- WTiAs₂ (space group Imm2), +1% (010) biaxial strain: optB88-vdW lowest optical-branch frequency at the BZ center (negative for an imaginary mode) 130.0 cm-1
- Ga3AlAs4 (space group P3m1), +0.75% uniaxial strain along [0001]: GFN1-xTB (tight binding) lowest optical-branch frequency at the BZ center (negative for an imaginary mode) 39.42 cm-1
- rock-salt yttrium arsenide, -2.25% strain applied along the [001] axis: rSCAN lowest optical-branch frequency at the BZ center (negative for an imaginary mode) 171.6 cm-1
- rutile SnO2 (space group P42/mnm): PET-OMAD-S+D3(BJ) (machine-learned potential) lowest optical-branch frequency at the BZ center (negative for an imaginary mode) 33.91 cm-1